Computed values

a SrTiO3-based perovskite alloy with 1 La on the Sr sublattice and 1 Al on the Ti sublattice per 4 formula units (coherent epitaxial (001) film on SrRuO3, most stable of the arrangements tested, P1 structure) was studied in r2SCAN+rVV10 (remark: not checked against measurements; for one orientation of the dopants), where its average Sr bond length equals 2.732 angstrom, its minimum bond length around Sr equals 2.577 angstrom, its effective number of neighbours coordinating strontium equals 11.3, its maximum Sr displacement from the ideal position equals 0.07 angstrom, its average La bond length equals 2.675 angstrom and its minimum bond length around La equals 2.551 angstrom.